At the PBEsol level, the band of the bend of NH bonded to two Si (one mode per cell) at the reacting site after the step N-H* + SiMe3(NMe2) → N-SiMe3* + HNMe2 on SiO₂(101) (α-cristobalite, 4.9 NH₂/nm²) (slab model with a cell area of 1.6 nm²) (remark: not checked against measurements; one of several forms of this termination; the product may have lower forms) shows an infrared intensity (per cell, field normal to the surface) of 60 km/mol.
According to PBEsol, the band of the scissor of BH2 bonded to two Ge (one mode per cell) at the reacting site after the step BH3(g) + H* → BH2* + H2(g) (at a surface Ge atom next to Ge) on hydrogen-terminated Si(001) 2×1 surface (slab model with a cell area of 2.4 nm²) (remark: not checked against measurements; the product may have lower forms; rough, from few k-points) has an infrared intensity (per cell, summed over both in-plane directions) of 33 km/mol.